With PBE0-D3(BJ)/SMD//B3LYP-D4 with 12 explicit outer waters, we obtain for the ligand exchange [Ni(H$_{2}$O)$_{6}$]²⁺ + C$_{6}$H$_{8}$N$_{3}$O$_{2}$⁻ ⇄ [Ni(C$_{6}$H$_{8}$N$_{3}$O$_{2}$)(H$_{2}$O)$_{3}$]⁺ + 3 H$_{2}$O in aqueous medium (ligand, in any protonation state: L-histidinate) (remark: the same calculation in ωB97M-V/SMD missed its lab check; the method's mean absolute error on like measurements is 2.2 log units) a lg K for complex formation at 25 °C of 15.1.

With r2SCAN-D4/SMD//B3LYP-D4 with no outer waters, we obtain for [Sc(H$_{2}$O)$_{7}$]³⁺(aq) + NO$_{3}$⁻(aq) ⇌ [Sc(NO$_{3}$)(H$_{2}$O)$_{5}$]²⁺(aq) + 2 H$_{2}$O (ligand, in any protonation state: nitrate) (remark: the same calculation in ωB97M-V/SMD missed its lab check; the method's mean absolute error on like measurements is 8.8 log units) a lg K for complex formation at 25 °C of 7.5.